Formula & Symmetry & Case & Functional & Result \\
\hline
Ti4Fe3CuO12 & No. 204 & - & r2SCAN+U & formation energy -2.4 eV/atom \\
NiCoSi & No. 194 & double counting: fixed, kelvin: 600 & PBEsol+DMFT at 600 K with a fixed double counting, paramagnetic & paramagnet's gap by DMFT 0.0 eV; mass enhancement by DMFT 1.6; electronic heat capacity coefficient γ by DMFT, per formula unit 11.1 mJ/(mol K²); paramagnet's largest lasting local moment along one axis by DMFT 0.3 μB; largest instantaneous local moment along one axis by DMFT 1.43 μB \\
GaLi2Ge & No. 194 & - & r2SCAN meta-GGA & density 3.76 g/cm³; energy above competing phases 132 meV/atom; cohesive energy 2.69 eV/atom; states at Fermi level 0.45 per eV per atom \\
NiLaGe2 & No. 63 & - & r2SCAN meta-GGA & volume 19 Å³/atom \\
In2Eu6HCl & No. 225 & - & r2SCAN meta-GGA & density 6.63 g/cm³; energy above competing phases 104 meV/atom; cohesive energy 2.85 eV/atom; states at Fermi level 0.52 per eV per atom \\
rhombohedral WLaN3 & - & - & r2SCAN+D4 & density 9.42 g/cm³; energy above competing phases -128 meV/atom \\
FeLuSi & No. 62 & - & r2SCAN meta-GGA & formation energy -0.5 eV/atom \\
Hg3CsCl5 & No. 107 & - & r2SCAN+rVV10 & volume 29 Å³/atom \\